{"formula": "HfO4Si", "sg": "C2", "xc": "DFT-PBEsol", "a [Å]": 5.843, "b-axis length [Å]": 10.12, "c [Å]": 9.469, "mass density [g/cm3]": 3.210, "mean NN distance [Å]": 1.707, "angle between the a and c axes of the conventional cell [°]": 90.00, "experiment": "HfO4Si (hafnon, I41/amd): density 6.97 g/cm³ (calculated from X-ray cell, synthetic)"}
{"formula": "ordered W0.25Mo0.75Te2", "sg": "Imm2", "case": "-0.5% [001] uniaxial strain", "xc": "rev-vdW-DF2", "a [Å]": 3.539, "b-axis length [Å]": 28.16, "c [Å]": 6.093, "mass density [g/cm3]": 8.163, "mean NN distance [Å]": 2.729, "shortest Mo–X distance (X in the first shell) [Å]": 2.728}
{"formula": "PTa", "sg": "P-6m2", "case": "P = 2.5 GPa", "xc": "DFT-PBEsol", "a [Å]": 3.270, "c [Å]": 3.315, "mass density [g/cm3]": 11.46, "mean NN distance [Å]": 2.513, "mean distance between the tantalum site and the 6 closest atoms [Å]": 2.513, "experiment": "PTa (NbAs type, I41md) at ambient pressure: density 10.9 g/cm³"}
{"formula": "β-Hg", "xc": "DFT-PBEsol", "a [Å]": 3.803, "c [Å]": 3.329, "mass density [g/cm3]": 13.84, "mean NN distance [Å]": 3.162, "experiment": "a = 3.995, c = 2.825 Å (β (body-centered tetragonal), phase formed below 79 K), density 14.77 g/cm³ (β (tetragonal), 72 K, calculated from lattice constants)"}
{"formula": "Hg2SSe2TeZn2", "sg": "P3m1", "xc": "DFT-PBEsol", "a [Å]": 4.160, "c [Å]": 13.84, "mass density [g/cm3]": 6.803, "mean NN distance [Å]": 2.492}
{"formula": "B3CrNi2", "sg": "Amm2", "xc": "DFT-PBEsol", "a [Å]": 8.794, "b-axis length [Å]": 2.951, "c [Å]": 7.391, "mass density [g/cm3]": 6.988, "mean NN distance [Å]": 1.954}
{"formula": "Cd3Mg2SeTe4", "sg": "Cm", "xc": "DFT-PBE", "a [Å]": 23.85, "b-axis length [Å]": 4.590, "c [Å]": 6.445, "mass density [g/cm3]": 4.767, "mean NN distance [Å]": 2.762, "angle between the a and c axes of the conventional cell [°]": 105.7}
{"formula": "PdSi2Zr", "sg": "P2_1/m", "case": "P = 6 GPa", "xc": "DFT-PBEsol", "a [Å]": 5.044, "b-axis length [Å]": 3.449, "c [Å]": 7.143, "mass density [g/cm3]": 6.792, "mean NN distance [Å]": 2.449, "mean distance between the zirconium site and the 7 closest atoms [Å]": 2.717}
{"formula": "HfMn3O12Sr4", "sg": "Cmmm", "xc": "PBE+U", "a [Å]": 7.833, "b-axis length [Å]": 15.65, "c [Å]": 4.016}
{"formula": "Cu3Li", "sg": "I4/mmm", "xc": "DFT (r2SCAN)", "a [Å]": 3.587, "c [Å]": 7.217, "mass density [g/cm3]": 7.066, "mean NN distance [Å]": 2.537}
{"formula": "AsGa", "case": "atomically thin sheet", "xc": "DFT-PBE", "a [Å]": 4.102, "mean NN distance [Å]": 2.368, "geometric thickness (center to center of the outermost atoms) [Å]": 0.000}
{"formula": "EuAg4C4", "sg": "P42/n", "xc": "PBE+U", "a [Å]": 8.586, "c [Å]": 4.239}